First-principles data

Ru(CH2CHCH2)2(cod) adsorbed on Ru(0001) (cod: 1,5-cyclooctadiene) was studied in rev-vdW-DF2, where its shortest C–Ru bond length between adsorbate and surface equals 2.29 Å, its shortest H–Ru bond length between adsorbate and surface equals 1.98 Å, its C–H bond length in the adsorbate equals 1.14 Å, its longest Ru–C bond in the adsorbed species equals 2.33 Å and its longest C–C bond in the adsorbed species equals 1.54 Å.